* ordered CdTe0.8S0.2 (space group R3m): r2SCAN's bands fitted to HSE06's (with spin-orbit coupling) Eg of the adopted band structure in HSE06 with spin-orbit interaction 0.90 eV
* CaAgVO4 (space group Pnma): DFT (r2SCAN) κph,a (300 K, r2SCAN BTE) 2.28 W m-1 K-1, lattice contribution to the thermal conductivity along b at room temperature (Boltzmann transport, r2SCAN meta-GGA) 1.53 W m-1 K-1, κL along c at room temperature (r2SCAN-BTE) 1.51 W m-1 K-1, phonon mean free path at 50% cumulative lattice thermal conductivity at room temperature (BTE, r2SCAN) 3.7 nm, isotropic average of the lattice thermal conductivity tensor at room temperature without isotopic disorder (phonon Boltzmann equation, r2SCAN meta-GGA) 1.79 W m-1 K-1, 4-phonon to total scattering rate ratio for heat-carrying modes (phonon BTE, r2SCAN, 300 K) 22.5 %
* chalcopyrite AlCuS2 (space group I-42d), gap: HSE06, wavelength: 589, thickness: 500: r2SCAN with independent particles and HSE06's gap polarization-dependent absorption edge shift 0.17 eV, α(589 nm) 0.00 per μm, theoretical maximum solar cell efficiency for a film 500 nm thick 1.9 %, ion-clamped dielectric constant within the independent-particle approximation (IPA) 5.57, Abbe coefficient 17.5
* (100)-oriented SnAlNb6 surface (space group Pm-3): DFT (r2SCAN) γ_surf 2.10 J/m^2
* In2Ba3O5Te (space group P4/mmm): GLLB-SC calculated Eg,dir − Eg (GLLB-SC) 0.00 eV
* NbTi5C5 (space group Cm): r2SCAN+rVV10 ΔHf -0.98 eV atom⁻¹
* AgTe2 (space group Pa-3): DFT (r2SCAN) bulk modulus K 46 GPa
* AcIr3Zn2 (space group P6/mmm), (11-21) surface: DFT (r2SCAN) γ_surf 1.56 J/m^2